WSi₂ (tungsten disilicide) (space group I4/mmm), Si–vacancy pair on the W sublattice by r²SCAN (remark: this method missed its lab check on diffusion in compounds; a lower path may exist; may not be converged with the cell's size) -> Ea for diffusion in the a–b plane, formation energy included, stoichiometric material at 300 °C 10.49 eV, c-axis diffusion activation energy Q, E_f + Em, stoichiometric composition at 300 °C 12.61 eV